First-principles data

crystal  space group  functional  result
OsBr5  P-1  HSE  calculated min. direct gap 1.35 eV
monoclinic C7H12Cl6N6O6  C2  HSE  calculated min. direct gap 5.49 eV; calculated electronic band gap E_g with SOC included 5.45 eV
monoclinic Ra2SrUO6  P21/c  HSE  calculated min. direct gap 4.18 eV; calculated electronic band gap E_g with SOC included 3.75 eV; calculated lowest direct bandgap including spin-orbit interaction 3.78 eV
monoclinic hafnium molybdate  C2/c  GW (G0W0 from r2SCAN)  calculated min. direct gap 4.93 eV; QP weight at the VBM 0.75; quasiparticle weight at the conduction band minimum 0.78; calculated electronic band gap E_g with SOC included 4.84 eV; calculated lowest direct bandgap including spin-orbit interaction 4.93 eV